bilayer of GaSe-type Ga2SSe (Se-Ga-Ga-S from the bottom) on H-MoTe2 in AbA AbbA stacking, site letters run upward, cations lowercase and anions uppercase, layers constrained to equal in-plane lattice constants by rev-vdW-DF2 (remark: not checked against measurements; sensitive to the choice of valence shells) => energy relative to AbA BccB stacking 74.34 meV per unit cell, interlayer spacing between the facing atomic planes 3.979 Å